Q: What does r2SCAN give for trigonal F2O6V2Zr (#164)?
A: The static dielectric constant is 12.7.